DFT results

Within r2SCAN with half a core hole, an O atom (neighbours Ga at 1.80 Å (which has 4 O), Ga at 1.98 Å (5 O), In at 2.15 Å (6 O)) in amorphous InGaZnO<sub>4</sub> (melt-quench model no. 6, without defects, 1 eV smearing, energy calibration from the experimental ZnO peak position) (remark: such values missed their lab check; a learned potential made the glass) is found to have an O K-edge absorption onset at a cross section of 0.25 Mb of 532.21 eV, an O K-edge absorption centroid position in the 528–548 eV window of 539.00 eV, a location of the 1st of 3 maxima in the O K-edge absorption cross-section of 535.0 eV, a photon energy of O K-edge absorption peak 2 of 3 of 537.2 eV and an O K-edge absorption peak energy (3rd of 3 peaks) of 540.5 eV.